Calculated properties

Gd3Mn2Ge3 (Cmcm)
functional: PBE+U
calculated band gap on the k-point mesh, which may exceed the true gap (0 if below 0.1 eV): 0.00 eV

Ni3Ta2O8 (P-1)
functional: PBE+U
calculated band gap on the k-point mesh, which may exceed the true gap (0 if below 0.1 eV): 3.31 eV

orthorhombic CsMnF5 (Pmc21)
functional: r2SCAN meta-GGA
calculated band gap on the k-point mesh, which may exceed the true gap (0 if below 0.1 eV): 2.45 eV

monoclinic KCrW2O8 (C2/m)
functional: PBE+U
calculated band gap on the k-point mesh, which may exceed the true gap (0 if below 0.1 eV): 3.28 eV